Calculated properties

rhombohedral F3LiPb (R3m)
functional: PBEsol
lowest zone-center optical phonon frequency (negative if imaginary): 61.85 cm-1
ε∞ (isotropic average): 3.498
directionally averaged long-wavelength refractive index: 1.870
Δn (ne − no): -0.007

NbNi (Pmma)
functional: PET-OMat-S (machine-learned potential)
lowest zone-center optical phonon frequency (negative if imaginary): -31.34 cm-1